DFT results

At the HSE06 level, a Co interstitial in wurtzite GaN (space group No. 186) (charge +1, spin 1, about C3v symmetry, nucleus: Ga with 4 N at 1.94 to 1.96 Å, 3.81 Å from the atom with the most spin, mean of 3 alike) (remark: the isotropic part lacks core polarization) shows an A_iso(⁶⁹Ga) of -0.84 MHz and a b(⁶⁹Ga) (axial hf term, A∥ = a + 2b) of -0.32 MHz.
At the DD-PBE0 on HSE06 geometries level, the complex formed by substitutional F on the O site and substitutional N on the O site in monoclinic Ga2O3 (charge +1, spin 1/2, on the O site with 3 Ga at a mean 1.91 Å and the O site with 3 Ga at a mean 1.87 Å, about C1 symmetry, nucleus: Ga with 4 O at 1.83 to 1.89 Å, 3.41 Å from the atom with the most spin) (remark: the isotropic part lacks core polarization) shows an A_iso(⁶⁹Ga) of -6.32 MHz and a b(⁶⁹Ga) (axial hf term, A∥ = a + 2b) of 0.40 MHz.
At the PBEsol on HSE06 geometries level, Al on Zn's site next to a vacancy of Zn in InGaZnO4 (space group P2/m) (Ga and Zn ordered in rows, charge 0, spin 1/2, about C1 symmetry, nucleus: Ga with 5 O at 1.87 to 2.17 Å, 1.9 Å from the atom with the most spin) (remark: this charge is never the stable one; the isotropic part lacks core polarization) shows an A_iso(⁶⁹Ga) of -84.6 MHz and a b(⁶⁹Ga) (axial hf term, A∥ = a + 2b) of -1.31 MHz.